Calculated properties

Na3AuSe2 (space group R-3c) by DD-r2SCANH → computed smallest direct gap 4.373 eV
Mo2Ru3 (space group I4/mmm) by r2SCAN-L → near-Fermi-level density of states (DOS, window half-width ≈ 0.2 eV) 1.205 states/eV per atom
monoclinic NbAu (space group P2_1/m) by HSE12+SOC → mean atomic volume 17.4 Å³ per atom
hexagonal CuAg (space group P-6m2) by GGA-PBEsol → elastic Debye temperature θ_D 283.9 K